- WRu$_{4}$Al$_{3}$ [I4/mmm]: HSE12 density of states N(E) averaged over approximately E$_{F}$ ± 0.4 eV 0.190 states/eV per atom
- Hf$_{4}$ZnN$_{2}$S [P-6m2], neutral N vacancy, 32-atom cell: r²SCAN+D3(BJ)-ATM density of states N(E) averaged over approximately E$_{F}$ ± 0.4 eV 0.393 states/eV per atom
- ScHfPd$_{6}$ [P6$_{3}$/mmc], Y substitutional on Sc, 1 in 4: DFT (r2SCAN) density of states N(E) averaged over approximately E$_{F}$ ± 0.4 eV 0.397 states/eV per atom
- YTi$_{2}$Co$_{2}$ [I4/mmm], Fe substitutional on Co, 1 in 10: DFT-PBEsol density of states N(E) averaged over approximately E$_{F}$ ± 0.4 eV 0.871 states/eV per atom
- La5Ga2Sn [I4/mcm], neutral La vacancy (14-fold site), 32-atom cell: WC density of states N(E) averaged over approximately E$_{F}$ ± 0.4 eV 1.198 states/eV per atom
- Pd$_{7}$Au [Fm-3m], Pt substitutional on Pd (next to 2 Au and 10 Pd), 1 in 28: DFT (LDA) density of states N(E) averaged over approximately E$_{F}$ ± 0.4 eV 1.570 states/eV per atom
- TiMnCu$_{4}$Ga$_{2}$ [P4/mmm]: DFT-PBEsol density of states N(E) averaged over approximately E$_{F}$ ± 0.4 eV 0.386 states/eV per atom, DOS spin polarization near E$_{F}$ 6.32 %, highest spin moment of any atom 3.505 μ_B
- Hf$_{3}$AlC$_{2}$ MAX phase [P6$_{3}$/mmc], neutral Hf vacancy (3-fold site), 36-atom cell: DFT (r2SCAN) density of states N(E) averaged over approximately E$_{F}$ ± 0.4 eV 0.272 states/eV per atom
- Ti2Ga [Cmcm], Hf substituting for Ti (next to 6 Ga and 6 Ti), 6.25% Hf: DFT-PBEsol density of states N(E) averaged over approximately E$_{F}$ ± 0.4 eV 1.032 states/eV per atom
- La2RuPt3As4 [P-4m2], neutral La vacancy, 30-atom cell: SCAN+rVV10 density of states N(E) averaged over approximately E$_{F}$ ± 0.4 eV 0.519 states/eV per atom
- CaMg$_{2}$Pd$_{9}$ [P4/mmm]: SCAN density of states N(E) averaged over approximately E$_{F}$ ± 0.4 eV 0.787 states/eV per atom
- Zr$_{3}$In [I4/mmm], neutral Zr vacancy (site 1 of 2), 36-atom cell: DFT-PBEsol density of states N(E) averaged over approximately E$_{F}$ ± 0.4 eV 0.973 states/eV per atom